Task: estimate the HSE06 on r²SCAN geometries result for an O atom (bonded to 2 In and 1 Ga at 1.81 to 2.10 Å) in amorphous InGaZnO4 of low density (5.24 g/cm³) (defect-free, quenched sample 5) (remark: such values missed their lab check; a learned potential made the glass; the sign means little, as η is near 1).
Answer: ¹⁷O quadrupolar coupling constant C_Q 4.32 MHz

Q: What does ωB97M-V//r²SCAN+rVV10 give for Me2O adsorbed on α-cristobalite SiO2(101) with 4.9 single silanols per nm² (coverage 0.61 × 10¹⁴ cm⁻², molecular state) (remark: the same calculation in r2SCAN+rVV10 missed its lab check)?
A: The ΔE<sub>ads</sub> (negative means binding) is -0.66 eV.